First-principles data

* C4H11NO2 (P21/c), at 3 GPa: r²SCAN+D4 harmonic mean of the directional hole effective masses 1.290 m₀
* BrCl2Rb (R-3m), biaxially strained by +2% in the (0001) plane: DFT (r2SCAN) (remark: doubtful) harmonic mean of the directional hole effective masses 2.122 m₀
* AgCu3Te4Ti (I222), -2.4% biaxial (001) strain at constant perpendicular cell length: DFT (r2SCAN) (remark: doubtful) harmonic mean of the directional hole effective masses 0.998 m₀
* Hg4PbS2Se4Zn (Cm): DFT (r2SCAN) harmonic mean of the directional hole effective masses 0.900 m₀
* Kr (Fm-3m), at 4 GPa: rSCAN (remark: doubtful) harmonic mean of the directional hole effective masses 1.204 m₀
* Mg2AsBiO6 (R3): MS0 harmonic mean of the directional hole effective masses 2.275 m₀
* Cs4Ag2PBi (Amm2): MS0 harmonic mean of the directional hole effective masses 1.303 m₀, median ħω of optical transitions 3.347 eV
* HNbSSe (R3m), uniaxially strained by -4.5% along [11-20]: AM05 harmonic mean of the directional hole effective masses 0.724 m₀
* Br5ClCs2Hf (I4mm): vdW-DF-cx (remark: doubtful) harmonic mean of the directional hole effective masses 1.150 m₀
* LuNbO4 (I41/amd): WC harmonic mean of the directional hole effective masses 1.466 m₀
* C4H10Se (P1): rVV10 harmonic mean of the directional hole effective masses 4.833 m₀
* layered perovskite Nb2O7Sr2 (Cmc21): DFT (r2SCAN) (remark: doubtful) harmonic mean of the directional hole effective masses 1.986 m₀